| compound | symmetry | system | method | remark | lowest eigenvalue of the elastic dipole tensor in charge state 0 (positive for lattice expansion) [eV] | P_2 (q = 0), elastic dipole tensor eigenvalue with P_1 ≤ P_2 ≤ P_3 (positive for expansion) [eV] | largest eigenvalue of the defect force-dipole tensor at charge 0 (positive when the defect expands the lattice) [eV] |
|---|---|---|---|---|---|---|---|
| monoclinic zirconium oxide | P21/c, #14 | substitutional tantalum on the zirconium site adjacent to an oxygen vacancy, lowest formation energy configuration for each q | r²SCAN | the supercell may bias an open shell's anisotropy; not checked against measurements | -6.8 | -5.9 | -4.5 |